Simulation summary

formula	space group	theory	remark	enthalpy of mixing ΔH_mix from the Immm end members Ca4MgS5 and Ca4MgTe5 [meV per atom]
Ca4MgSTe4	No. 71	optB88-vdW	doubtful: the cell and its end members may not have kept one structure	33.94
Ca4MgS2Te3	No. 44	GGA-PBEsol	doubtful: the cell and its end members may not have kept one structure	57.52